{"compound": "Hf2N2O", "space_group": "P1", "system": "vacancy on the oxygen sublattice (V_O), 1a position with (x, y, z) = (0.52, 0.99, 0.7)", "method": "r2SCAN with HSE06 band edges", "remark": "further charges may be stable", "unpaired electron number in the q = +2 state": 0.00, "unpaired electron number in the q = +1 state": 1, "unpaired electron number in the q = 0 state": 0.00}
{"compound": "skutterudite iridium triphosphide", "space_group": "Im-3", "system": "vacancy on the phosphorus sublattice (V_P)", "method": "r2SCAN with HSE06 band edges", "unpaired electron number in the q = 0 state": 1, "unpaired electron number in the q = -1 state": 0.00, "unpaired electron number in the q = -2 state": 1}
{"compound": "Al2O5Si", "space_group": "Pnnm", "system": "titanium-for-aluminum substitution (Ti_Al), Wyckoff position 4e at (0, 0, 0.24)", "method": "r2SCAN with HSE06 band edges", "unpaired electron number in the q = +1 state": 0.00, "unpaired electron number in the q = 0 state": 1, "unpaired electron number in the q = -1 state": 2}
{"compound": "Be2TeSe", "space_group": "I-42d", "system": "Se vacancy", "method": "r2SCAN with HSE06 band edges", "unpaired electron number in the q = +2 state": 0.00, "unpaired electron number in the q = +1 state": 1, "unpaired electron number in the q = 0 state": 0.00, "unpaired electron number in the q = -2 state": 0.00}
{"compound": "Zr3O3N2", "space_group": "Cm", "system": "Zr vacancy, site 2a at 0 0 0", "method": "r2SCAN with HSE06 band edges", "unpaired electron number in the q = +2 state": 0.00, "unpaired electron number in the q = +1 state": 1, "unpaired electron number in the q = 0 state": 0.00, "unpaired electron number in the q = -4 state": 0.00}
{"compound": "AsCdGaS", "space_group": "R3m", "system": "lithium-for-cadmium substitution (Li_Cd)", "method": "r2SCAN with HSE06 band edges", "remark": "further charges may be stable", "unpaired electron number in the q = 0 state": 1, "unpaired electron number in the q = -1 state": 0.00}
{"compound": "Cu2MgSnSe4", "space_group": "I-4", "system": "Mg vacancy", "method": "r2SCAN with HSE06 band edges", "remark": "further charges may be stable", "unpaired electron number in the q = 0 state": 0.00, "unpaired electron number in the q = -1 state": 1, "unpaired electron number in the q = -2 state": 0.00}
{"compound": "Mo2O7Zn", "space_group": "P21", "system": "lithium-for-zinc substitution (Li_Zn)", "method": "r2SCAN with HSE06 band edges", "unpaired electron number in the q = +1 state": 0.00, "unpaired electron number in the q = 0 state": 1, "unpaired electron number in the q = -1 state": 0.00}
{"compound": "AgIn5Se8", "space_group": "P-42m", "system": "selenium self-interstitial (Se_i)", "method": "r2SCAN+rVV10 with HSE06 band edges", "remark": "further charges may be stable", "unpaired electron number in the q = +2 state": 0.00, "unpaired electron number in the q = +1 state": 1, "unpaired electron number in the q = 0 state": 0.00}
{"compound": "Ba2CaC6O6N6", "space_group": "R-3", "system": "Si on N's site", "method": "r2SCAN with HSE06 band edges", "unpaired electron number in the q = +3 state": 0.00, "unpaired electron number in the q = +2 state": 1, "unpaired electron number in the q = +1 state": 0.00, "unpaired electron number in the q = 0 state": 1, "unpaired electron number in the q = -1 state": 0.00}
{"compound": "IrSiS", "space_group": "P21/c", "system": "As on S's site", "method": "r2SCAN with HSE06 band edges", "remark": "further charges may be stable", "unpaired electron number in the q = 0 state": 1, "unpaired electron number in the q = -1 state": 0.00}
{"compound": "TiGeO4", "space_group": "Cmmm", "system": "Sb on Ge's site", "method": "r2SCAN with HSE06 band edges", "remark": "further charges may be stable", "unpaired electron number in the q = +1 state": 0.00, "unpaired electron number in the q = 0 state": 1}
{"compound": "K3NaTh2O6", "space_group": "C2/c", "system": "V on Th's site, site 4e at 0 0.25 0.25", "method": "r2SCAN with HSE06 band edges", "unpaired electron number in the q = +1 state": 0.00, "unpaired electron number in the q = 0 state": 1, "unpaired electron number in the q = -1 state": 2, "unpaired electron number in the q = -2 state": 3}
{"compound": "beta-beryllium oxide", "system": "chlorine-for-oxygen substitution (Cl_O)", "method": "r2SCAN with HSE06 band edges", "unpaired electron number in the q = +1 state": 0.00, "unpaired electron number in the q = 0 state": 1, "unpaired electron number in the q = -1 state": 0.00}
{"compound": "Br6CaLiY", "space_group": "P-31c", "system": "antisite calcium on the lithium sublattice (Ca_Li)", "method": "r2SCAN+rVV10 with HSE06 band edges", "remark": "further charges may be stable", "unpaired electron number in the q = +1 state": 0.00, "unpaired electron number in the q = 0 state": 1}
{"compound": "strontianite (strontium carbonate)", "system": "chlorine-for-oxygen substitution (Cl_O), 4c site (0.1, 0.25, 0.59)", "method": "r2SCAN with HSE06 band edges", "unpaired electron number in the q = +1 state": 0.00, "unpaired electron number in the q = 0 state": 1, "unpaired electron number in the q = -1 state": 0.00}